Formula; Space group; Case; Method; Magnetic moment of Mo [μB]
Cu (copper); Fm-3m; complex of two molybdenum atoms replacing two copper atoms, 108-site cell, d_pair = 3.65 Å, site-to-site distance 3.57 Å, 4 host neighbors in common; r2SCAN; 0.00